crystal, system, functional, remark, result
subsurface F_i in Rh(111), "weakest-bound of 6 F_ads per cell (10.6 nm⁻²) taken to its lowest-energy site with depth between 2.15 and 4.3 Å, the rest remaining F_ads", rev-vdW-DF2, "metastable, as a structure with a displaced host atom lies lower", "largest atomic displacement in the host lattice caused by all the cell's fluorine atoms together 0.44 angstrom; total strain energy of the substrate in the simulation cell, arising from all its F atoms 3.03 eV"
H adatom on the Si-terminated CoSi2(111) surface, "2.0 H/nm², most stable site", rev-vdW-DF2, -, greatest distance moved by a host atom 0.12 angstrom; elastic energy of the host crystal 0.07 eV
interstitial hydrogen just below the silicon-terminated (011) surface of PtSi, "axes b < a < c, 1.3 H atoms/nm², most stable site 2.37 to 4.73 Å deep", rev-vdW-DF2, -, greatest distance moved by a host atom 0.42 angstrom; elastic energy of the host crystal 0.35 eV
TS for inward diffusion of H at Mo(110), "between the most stable adsorbed and absorbed (≤ 2.15 Å deep) states of H, at 1.8 atoms/nm²", rev-vdW-DF2, -, greatest distance moved by a host atom 0.25 angstrom; elastic energy of the host crystal 0.37 eV
Cl adatom on Cu(110), "1.8 Cl/nm², most stable site", rev-vdW-DF2, -, greatest distance moved by a host atom 0.14 angstrom; elastic energy of the host crystal 0.07 eV
the transition state for diffusion of N into the W(110) surface, "the most weakly bound atom of an adsorbed layer of 5.3 N atoms/nm² (3 per cell), with the others left on the surface, between its most stable site on the surface and that up to 2.15 Å deep", rev-vdW-DF2, -, "largest atomic displacement in the host lattice caused by all the cell's nitrogen atoms together 0.72 angstrom; total strain energy of the substrate in the simulation cell, arising from all its N atoms 2.78 eV"
F adatom on Pt(111), "F adlayer at 10.6 at./nm² (5 at./cell), energetically preferred site of the most weakly held atom, rest of the layer still on the surface", rev-vdW-DF2, -, "largest atomic displacement in the host lattice caused by all the cell's fluorine atoms together 0.09 angstrom; total strain energy of the substrate in the simulation cell, arising from all its F atoms 0.20 eV"
Si-terminated C54-TiSi2(111) with subsurface interstitial O, "axes a < b < c, the most weakly bound atom of an adsorbed layer of 10.3 O atoms/nm² (7 per cell), with the others left on the surface, most stable site up to 2.15 Å deep", rev-vdW-DF2, "the clean surface is partly reconstructed; metastable, as a structure with another adatom moved lies lower", "largest atomic displacement in the host lattice caused by all the cell's oxygen atoms together 1.23 angstrom; total strain energy of the substrate in the simulation cell, arising from all its O atoms 4.58 eV"
N adatom on Ir(111), "1.7 N/nm², most stable site", rev-vdW-DF2, -, greatest distance moved by a host atom 0.10 angstrom; elastic energy of the host crystal 0.24 eV
the transition state for diffusion of O into the Si-terminated IrSi(011) surface, "axes b < a < c, the most weakly bound atom of an adsorbed layer of 5.1 O atoms/nm² (4 per cell), with the others left on the surface, between its most stable site up to 2.15 Å deep and that 2.15 to 4.3 Å deep", rev-vdW-DF2, "the layer reconstructs the surface, and other reconstructions may be lower; a whole plane shifted sideways, so it may depend on the slab's size; the saddle leads to a state with a displaced host atom; the saddle leads to a state with another adatom moved", largest atomic displacement in the host lattice caused by all the cell's oxygen atoms together 1.65 angstrom
transition state for inward diffusion of N at NiSi(111) with mixed Ni/Si termination, "axes b < a < c, the most weakly bound atom of an adsorbed layer of 10.4 N atoms/nm² (8 per cell), with the others left on the surface, between its most stable site up to 2.15 Å deep and that 2.15 to 4.3 Å deep", rev-vdW-DF2, "a whole plane shifted sideways, so it may depend on the slab's size", "largest atomic displacement in the host lattice caused by all the cell's nitrogen atoms together 1.97 angstrom; total strain energy of the substrate in the simulation cell, arising from all its N atoms 6.63 eV"
the transition state for diffusion of F into the Al-terminated γ-TiAl(110) surface, "indices of the four-atom cell, 1.5 F atoms/nm², between its most stable site on the surface and that up to 2.15 Å deep", rev-vdW-DF2, -, greatest distance moved by a host atom 0.66 angstrom; elastic energy of the host crystal 1.38 eV
Si adatom on Pd(100), "1.6 Si/nm², most stable site", rev-vdW-DF2, -, greatest distance moved by a host atom 0.21 angstrom; elastic energy of the host crystal 0.33 eV
interstitial oxygen just below the silicon-terminated (110) surface of Mo3Si, "O: 1.5 at./nm², strongest-binding site ≤ 2.15 Å deep", rev-vdW-DF2, -, greatest distance moved by a host atom 0.46 angstrom; elastic energy of the host crystal 1.97 eV
P/IrAl(110) (Al–Ir-terminated surface), "2.0 P/nm², most stable site", rev-vdW-DF2, -, greatest distance moved by a host atom 0.12 angstrom; elastic energy of the host crystal 0.29 eV
transition-state structure for B diffusing into Al3Ta(110) (Al termination), "between the most favorable site in the first 2.15 Å below the surface and the most favorable one 2.15–5 Å down, 1.4 B atoms/nm²", rev-vdW-DF2, -, greatest distance moved by a host atom 0.63 angstrom; elastic energy of the host crystal 1.63 eV